Computed values

| Compound | Space group | Case | Theory | Frequency below which phonons contribute 50% of κ_L in 100 nm grains [cm^-1] | Frequency below which phonons contribute 90% of κ_L in 100 nm grains [cm^-1] |
|---|---|---|---|---|---|
| gallium oxide chloride | Pmmn | at 600 K | r2SCAN+rVV10 | 81 | 289 |
| tristrontium aluminate | I4/mmm | at 300 K | r²SCAN | 122 | 438 |
| GaPSe4 | I-4 | at 300 K | r2SCAN+rVV10 | 45 | 104 |
| RuBi4I2 | I4/m | at 600 K | r2SCAN+rVV10 | 22 | 189 |
| BiFe(BO3)2 | R-3 | at 600 K | r2SCAN+U | 75 | 296 |
| aluminium antimonate | I41md | at 300 K | r²SCAN | 139 | 318 |
| Zn3MnSe4 | I-42m | at 600 K | r²SCAN | 52 | 117 |
| Co3O2F4 | P21/c | at 300 K | r2SCAN+U | 103 | 232 |
| tin hexaselenohypodiphosphate | P21/c | at 300 K | r2SCAN+rVV10 | 25 | 83 |
| ZnFeSi2O6 | C2/c | at 600 K | r2SCAN+U | 85 | 664 |
| CsEuSiS4 | P212121 | at 600 K | r2SCAN+rVV10 | 32 | 61 |
| GaAl2Sb3 | Cc | at 300 K | r2SCAN+rVV10 | 64 | 115 |
| lithium trititanate | P21/m | at 300 K | r²SCAN | 94 | 339 |
| CdInSbTe | R3m | at 300 K | r2SCAN+rVV10 | 39 | 85 |
| Zn2SnGeN4 | I-4 | at 600 K | r²SCAN | 92 | 183 |
| gallium(III) arsenate | I41md | at 600 K | r²SCAN | 127 | 335 |